Simulation summary

According to r²SCAN, a neutral missing Ca atom (v_Ca) in Rh2Ca2Li (space group Immm, orthorhombic) (Ca-rich conditions) has a defect formation enthalpy ΔHf of 2.23 eV. According to GGA-PBEsol, a neutral Al vacancy in Al12Zr35N25 (space group C2/m) (Al-rich) has a defect formation enthalpy ΔHf of 0.91 eV. According to r²SCAN, a neutral La vacancy in La4CuAu2As8 (space group P1) (La-rich) has a defect formation enthalpy ΔHf of 5.78 eV. At the HSE level, a neutral missing O atom (v_O) in TiMg6O8 (space group Fm-3m, cubic) (O-rich conditions) shows a defect formation enthalpy ΔHf of 6.63 eV. According to r²SCAN, a neutral Cu vacancy in Ti3CuAu2 (space group Pmma) (Cu-rich) has a defect formation enthalpy ΔHf of 1.83 eV. At the r²SCAN level, a neutral missing N atom (v_N) in TiCeCaN3 (space group C2/c, monoclinic) (N-rich conditions) shows a defect formation enthalpy ΔHf of 3.84 eV. According to r²SCAN, a neutral missing S atom (v_S) in Mo3CaS4 (space group P-1, triclinic) (S-rich conditions) has a defect formation enthalpy ΔHf of 3.70 eV. According to r²SCAN, a neutral missing O atom (v_O) in W11HfLu7SbO48 (space group P1, triclinic) (O-rich conditions) has a defect formation enthalpy ΔHf of 2.16 eV. According to r²SCAN+U, a neutral O vacancy in Li3MnScTiO6 (space group C2) (O-rich) has a defect formation enthalpy ΔHf of 6.28 eV. At the r²SCAN+rVV10 level, a neutral missing Hg atom (v_Hg) in HgBaTe2 (space group I4/mcm, tetragonal) (Hg-rich conditions) shows a defect formation enthalpy ΔHf of 1.21 eV. At the r²SCAN+rVV10 level, a neutral Sn vacancy in Th3Sc3Zr4Pt7Au3Pb7Sn3 (space group R3m) (Sn-rich) shows a defect formation enthalpy ΔHf of 4.71 eV. At the r²SCAN level, a neutral missing N atom (v_N) in Zr7Li8N12 (space group C2/m, monoclinic) (N-rich conditions) shows a defect formation enthalpy ΔHf of 3.52 eV.